First-principles data

Mn2Ir3Zn (P4/mmm) by PBEsol (remark: not the ground state) => reflectance at 589 nm 68.21 %, refractive index at 589 nm 3.639, extinction coefficient at 589 nm 4.927, refractive index at 193 nm 1.177, extinction coefficient at 193 nm 2.077
PdNi2B (Cmcm), biaxially strained by +1% in the (001) plane by r²SCAN => reflectance at 589 nm 63.52 %, refractive index at 589 nm 2.234, extinction coefficient at 589 nm 3.747, refractive index at 193 nm 1.540, extinction coefficient at 193 nm 1.777